Calculated properties

Ti2FeKSe4 in R-3m / DFT (r2SCAN) / formation enthalpy -1.10 eV/atom
TiTl2O3 in Pnma / DFT (r2SCAN) / formation enthalpy -2.08 eV/atom
Fe4SrRbAs4 in P4/mmm / DFT (r2SCAN) / formation enthalpy -0.50 eV/atom
C14 Ru2Y, non-spin-polarized / DFT (r2SCAN) / formation enthalpy -0.31 eV/atom